Calculated properties

## Ti3TaTe8 in R-3m
r2SCAN+rVV10 results
exfoliation energy (E$_{exf}$): 20.8 meV Å⁻²
per-atom exfoliation energy: 84 meV atom⁻¹
exfoliation energy from a more stable stacking: 23.1 meV Å⁻²
monolayer density of states at the Fermi level: 0.46 per eV per atom
monolayer work function: 4.81 eV

## alpha-As$_2$Te$_3$ in C2/m, I substituting for Te, 4i site at (0.28, 0, 0.34), under the growth conditions most favorable for the defect
r2SCAN+rVV10 with HSE06 band edges results
remark: further charges may be stable
formation energy at the VBM for charge state +1: 0.91 eV
formation energy at the VBM for charge state 0: 1.40 eV
formation energy at the VBM for charge state -1: 1.77 eV

## monoclinic As1 Li1 O3 in C2/c, (110) slab, outermost layer O (out of AsO$_2$), subsurface AsO (out of AsO$_2$) and O
DFT (r2SCAN) results
surface energy γ: 0.56 J/m²

## tetragonal Ni1 Pd1 Ti4 in P4/mmm, (100) slab, outermost layer Ti$_2$Ni, subsurface Ti$_2$Pd
DFT (r2SCAN) results
workfunction: 3.53 eV